First-principles data

| Crystal | Case | Functional | Remark | Result |
|---|---|---|---|---|
| amorphous SiO2 with 4.1 OH per nm² | (cyclopentadienyl)tris(dimethylamido)hafnium adsorbed on a full inhibitor layer of butyltrihydroxysilane (bound by Si(nBu)(OH)3 + H* → SiC4H11O2* + H2O; 2.8 per nm²), less one molecule per cell,, 1.45 nm² cell | r²SCAN+rVV10 | a better pose may have been missed; one patch of a glass that a learned potential made; the slab has a lower form | shortest distance from the molecule's H to an inhibitor's O 2.35 Å; height of the precursor's Hf above the undisturbed layer's top heavy atom -0.2 Å; net Bader charge of the adsorbed molecule 0.03 e |
| a-Si3N4 with 4.3 NH2/nm² and 4.3 NH/nm² | bis(acetylacetonato)dioxomolybdenum adsorbed on a full inhibitor layer of acetic acid (bound by AcOH + NH2* → C2H3O2* + NH3; 4.3 per nm²), A = 1.16 nm² per cell | r²SCAN+rVV10 | one patch of a glass that a learned potential made; the slab has a lower form | shortest distance from the molecule's H to an inhibitor's O 2.22 Å; height of the precursor's Mo above the undisturbed layer's top heavy atom 0.7 Å; net Bader charge of the adsorbed molecule -0.01 e |
| bare Mo(110) | tetrakis(dimethylamido)hafnium adsorbed on a full inhibitor layer of acetylacetone (enol) (bound by Hacac → C5H7O2* + ½ H2; 3.3 per nm²), less one molecule per cell,, 1.54 nm² cell | r²SCAN+rVV10 | - | shortest distance from the molecule's H to an inhibitor's O 2.41 Å; height of the precursor's Hf above the undisturbed layer's top heavy atom 3.0 Å; net Bader charge of the adsorbed molecule -0.01 e |
| amorphous Al2O3 with 7.2×10¹⁴ OH/cm² | bis(cyclopentadienyl)dihydridomolybdenum adsorbed on a full inhibitor layer of acetic acid (bound by AcOH + OH* → C2H3O2* + H2O; 5.4 per nm²), A = 1.11 nm² per cell | r²SCAN+rVV10 | one patch of a glass that a learned potential made; the reference layer relaxed to a lower form; the slab has a lower form | shortest distance from the molecule's H to an inhibitor's O 2.29 Å; height of the precursor's Mo above the undisturbed layer's top heavy atom 2.7 Å; net Bader charge of the adsorbed molecule 0.00 e |